tetragonal (P42/nmc) Hf0.25Zr0.75O2 doped with 6.25 at.% Ge (cation basis) (cell and ions relaxed to zero stress, single Zr23Hf7Ge2O64 SQS cell) was studied in HSE06 (remark: not checked against measurements), where its shortest edge of the pseudocubic cell equals 5.061 Å, its middle edge of the pseudocubic cell equals 5.065 Å and its longest edge of the pseudocubic cell equals 5.213 Å.
the dissociation of BF2(OH) into BF(OH) and F in the gas phase was studied in CCSD(T)//ωB97X-D3(BJ) (remark: not checked against measurements), where its bond dissociation energy at 0 K equals 7.27 eV.
Within r2SCAN+rVV10, Ti-doped monoclinic HfO2 (P21/c) with 12.5% of cation sites substituted (epitaxially strained to the (001) plane of the polar phase at +2% biaxial strain, in its own lowest-energy orientation, single Hf28Ti4O64 SQS) (remark: not checked against measurements) is found to have a mean static permittivity (at fixed strain) of 19.6, a static permittivity normal to the film (at fixed strain, with its long axis in the film's plane and its twofold axis in the film's plane) of 22.9, a mean optical permittivity of 4.81, a lowest principal static permittivity (at fixed strain) of 15.6, a middle principal static permittivity (at fixed strain) of 20.1 and a highest principal static permittivity (at fixed strain) of 23.1.
Within HSE06, the point defect Si_Se in cristobalite-like germanium diselenide (space group I-42d) (remark: a further charge may be stable) is found to have a highest stable charge of 2 e and a lowest stable charge of -2 e.
An O atom (bonded to 1 In and 3 Zn; 3.93 Å from the defect) at an O vacancy holding two H (charge 0; as two H on metals; the missing O was bonded to 2 Ga and 1 Zn; nearest metals Zn at 1.9 Å, Ga at 1.9 Å, Ga at 2.1 Å, Ga at 3.0 Å and Ga at 3.1 Å) in amorphous In-Ga-Zn oxide (In:Ga:Zn = 1:1:4) was studied in r2SCAN (remark: not checked against measurements; a learned potential made the glass; includes a lasting rearrangement of the glass; with the core hole its sign may differ), where its initial-state O 1s binding-energy shift (relative to its element's mean in the defect-free film) equals -0.04 eV and its initial-state O 1s binding-energy shift (relative to the same atom without the defect) equals 0.08 eV.
A self-supporting film (orientation (111), thickness 1.23 nm) of cobalt disilicide (CoSi2) (space group Fm-3m) (12 atomic planes, both sides ending in Si 0.77 Å above the adjacent Co plane as cut, ordered O overlayer adsorbed on the upper side at 8.2 atoms nm⁻², current in the [1-21] direction at 300 K) was studied in PBEsol on rescaled r2SCAN geometries (remark: not checked against measurements), where its ballistic conductance per width (Fermi level shifted by -0.2 eV) equals 10.1 G₀/nm, its ballistic conductance per width (Fermi level shifted by -0.1 eV) equals 10.4 G₀/nm, its ballistic conductance per width (Fermi level shifted by +0.1 eV) equals 10.2 G₀/nm and its ballistic conductance per width (Fermi level shifted by +0.2 eV) equals 9.04 G₀/nm.
The twin-like I3 (T2) stacking fault on (0001) planes in beryllium (Be) (space group P6_3/mmc) was studied in RPBE on r2SCAN geometries (remark: not checked against measurements), where its fault energy equals 456 mJ/m².
Within HSE06 on r2SCAN geometries, an H on metal at interstitial H (charge -1) in amorphous In-Ga-Zn-O (In:Ga:Zn = 4:1:1) (remark: such values missed their lab check, which had only other elements; a learned potential made the glass; some sites aren't minima in HSE06; some sites include a lasting rearrangement of the glass; most sites probably have a lower form) is found to have a size of the quadrupole coupling C_Q of ²H (mean over the 4 sites where it's bonded to 1 In and 1 Zn) of 0.062 MHz.
N on O's site next to interstitial H in bixbyite In2O3 (space group Ia-3) (charge +1, spin 1/2, about C1 symmetry, nucleus: In with 5 O at 2.15 to 2.23 Å and 1 N at 2.19 Å, 2.19 Å from the atom with the most spin) was studied in r2SCAN on HSE06 geometries (remark: this charge is never the stable one), where its net spin on the atom (in its Voronoi cell) equals -0.007 electrons.
Within ωB97M-V//r2SCAN+rVV10, tetrakis(ethylmethylamido)hafnium adsorbed on a full inhibitor layer of bis(dimethylamino)dimethylsilane (bound by SiMe2(NMe2)2 + H* → SiC4H12N* + C2H7N; 1.7 per nm²), less one molecule per cell, on a-HfO2 (6.7 OH/nm²) (1.19 nm² supercell) (remark: not checked against measurements; crowded by its periodic images; one patch of a glass that a learned potential made) is found to have a molecular adsorption energy (negative if bound) of -1.63 eV.
Interstitial Mo in wurtzite CdS (space group P63mc) was studied in DD-RSH-CAM (remark: a lower state may be missing; this method missed its lab check on levels), where its zero phonon line (hole capture at charge +2) equals 1.50 eV, its relaxation energy (hole capture at charge +2) equals 0.95 eV, its mean phonon energy (hole capture at charge +2) equals 24 meV, its lower bound on the Huang Rhys factor (hole capture at charge +2) equals 39.0, its classical barrier to nonradiative capture (hole capture at charge +2) equals 0.08 eV and its emission peak if radiative (hole capture at charge +2) equals 0.56 eV.
MoCl5 adsorbed on a full inhibitor layer of acetic acid (bound by AcOH + OH* → C2H3O2* + H2O; 4.5 per nm²) on hydroxylated monoclinic ZrO2(-111), with 4.5 bridging OH per nm² (1.33 nm² cell) was studied in r2SCAN+rVV10, where its shortest distance from the molecule's Cl to the surface's Zr equals 3.57 Å, its height of the precursor's Mo above the undisturbed layer's top heavy atom equals 1.4 Å and its net Bader charge of the adsorbed molecule equals -0.05 e.
Within HSE06, an O vacancy with added H and OH near the interface of amorphous SiO2 on amorphous InGaZnO4 (model 2) (5.7 Å into the amorphous SiO2 from interface 1) (remark: one site in one model; shallow levels aren't counted; a lower structure may be missing) is found to have a stable charge across the gap of amorphous InGaZnO4 of 0.00 e.
Within r2SCAN+rVV10//rev-vdW-DF2, CH2CHC* on ScSi(010) (Sc/Si termination, cell with c < a < b) (remark: the same calculation in rev-vdW-DF2 missed its lab check) is found to have a formation energy (against CH4(g) and H2(g)) of 3.64 eV.
the gas-phase reaction SnI4 + HF → SnFI3 + HI was studied in transition-state theory on CCSD(T)//PBE0-D3(BJ) (remark: not checked against measurements; the barrier from the reactants' complex may be much higher), where its log10 of the rate per molecule in s⁻¹ under 100 Pa of the co-reactant (200 °C) equals -7.6, its log10 of the rate per molecule in s⁻¹ under 100 Pa of the co-reactant (300 °C) equals -5.6 and its log10 of the rate per molecule in s⁻¹ under 100 Pa of the co-reactant (400 °C) equals -4.3.
Within ωB97M-V//ωB97X-D3(BJ), the pre-reaction complex of the gas-phase insertion SiH(CH3)3 + SiHCl → CH3Si(CH3)2SiH2Cl (in the singlet electronic state) (remark: not checked against measurements) is found to have an enthalpy at 298 K relative to the separated reactants of -39.5 kJ/mol.
Within r2SCAN, polar orthorhombic (Pca21) Hf0.5Zr0.5O2 with Te on 12.5% of the cation sites (at zero stress, single quasirandom Hf14Zr14Te4O64 supercell without domain walls, tensor axes: 1 long axis, 3 along P (P = 0 in fluorite)) (remark: not checked against measurements; functionals disagree widely) is found to have a piezoelectric constant e33 of -0.63 C/m².
the reaction NiCp2(g) + 4 SiH3Cl(g) → NiSi2(s) + 2 CpH(g) + 2 SiCl2(g) + 5 H2(g) was studied in ωB97M-V with measured sublimation enthalpies and rev-vdW-DF2's formation energy of the solid (remark: this method missed its lab check), where its reaction enthalpy at 298 K equals 0.63 eV.
HN(CH3)2(a) → CH3NHCH2(a) + H(a) on the Mo(110) facet was studied in RPBE//rev-vdW-DF2 (remark: not checked against measurements), where its reaction energy (each species adsorbed separately) equals -0.39 eV.
Within r2SCAN-D4//ωB97X-D3(BJ), gaseous AlMe3(thf) (name: trimethyl(tetrahydrofuran)aluminium) (remark: not checked against measurements) is found to have a vertical ionization energy of 8.27 eV and an adiabatic ionization energy of 7.42 eV.
Within PBEsol, Cl in place of an interfacial Al atom in the Al3Sc(111)/Ru(0001) coincidence cell (one solute per 0.87 nm² of interface, lattice-matched at 3:13 surface cells with a 16.1° twist, mismatch strain of 2.7% and 2.7% taken up by Ru) (remark: not checked against measurements; an idealized interface, with no sites tried inside the Ru; the two sides sheared, so it depends on the coverage) is found to have a segregation energy from a substitutional site in bulk Al3Sc (negative if bound) (most stable site) of -0.90 eV.
Within HSE06, the point defect Y_Sc in bixbyite scandium(III) oxide (24d site, 6-fold O coordination, mean distance 2.12 Å) (remark: this charge state isn't settled) is found to have a distance from the Y atom to its nearest neighbour, O (charge +2) of 2.16 Å and a displacement of the Y atom from the lattice site (charge +2) of 0.18 Å.
Within LAK ΔSCF on r2SCAN geometries, an added N atom (bonded to 1 Ti at 1.89 Å and 2 Hf at 1.96 to 2.07 Å; 2.0 Å into the amorphous HfO2 from the electrode's outer plane) at N on O's site (2.0 Å into the amorphous HfO2 from the electrode's outer plane) in a stack of HfO2/SiO2 (both amorphous) between (001)-oriented TiN electrodes with O added at an areal density of 1.7 nm⁻² (remark: atoms' shifts narrowly missed their lab check; one small model of the interface) is found to have a core-level N 1s binding energy (from the Fermi level, calibrated to one measured line) of 395.68 eV and a core-level N 1s binding-energy shift (relative to the mean line inside the electrode without the defect) of -1.44 eV.
Within optB88-vdW//rev-vdW-DF2, the reaction 2 Ni(acac)2(g) + SiHCl3(g) + 15 H2(g) → Ni2Si(s) + 10 C2H4(g) + 3 HCl(g) + 8 H2O(g) (acac: acetylacetonate) (remark: this method missed its lab check, putting depositions too far uphill) is found to have an electronic reaction energy of 2.49 eV, a reaction free energy with each gas at 1 bar (200 °C) of -0.02 eV, a reaction free energy with each gas at 1 bar (300 °C) of -0.88 eV and a reaction free energy with each gas at 1 bar (400 °C) of -1.68 eV.